First-principles data

Calculations on gas-phase TaHF$_{4}$ fragmenting into TaHF$_{3}$ and atomic fluorine with r2SCAN-D4//ωB97X-D3(BJ) (remark: not checked against measurements) yield a bond dissociation energy at 0 K of 6.17 eV. With optB88-vdW//rev-vdW-DF2, we obtain for an adlayer of atomic Cl on Al/Co-terminated CoAl(110) (0.91 nm² cell) (remark: not checked against measurements; at best metastable in rev-vdW-DF2) a ΔE$_{f}$ per adsorbate at 13.2 nm^-2 vs. Cl$_{2}$(g), mean of -1.41 eV. Calculations on the reaction AlCl2* + F* + HCl(g) → AlCl3* + HF(g) at a top Al atom (originally bonded to 5 F) on α-AlF$_{3}$(01-12) at its fivefold-coordinated site (lateral cell area of 1.92 nm²) with HSE06-D3(BJ)//r2SCAN+rVV10 (remark: not checked against measurements; a state may be metastable) yield a ΔE$_{rxn}$ for the ligand-uptake step of 1.48 eV. Calculations on the GaCl$_{2}$(AsH$_{3}$) + Cl⁻ channel of DEA to gaseous GaCl$_{3}$(AsH$_{3}$) with PBE0-D3(BJ)//ωB97X-D3(BJ) (remark: not checked against measurements) yield a minimum energy thermochemically required for the reaction at 0 K of 0.73 eV.